Q: What does HSE06 give for Na2Ca3AuSb3 (Amm2)?
A: The calculated band gap is 1.00 eV.

Task: estimate the r²SCAN result for ThRhGe3 (I4mm).
Answer: density 9.46 g/cm³, energy above competing phases 26 meV/atom, cohesive energy 5.29 eV/atom and states at Fermi level 0.29 per eV per atom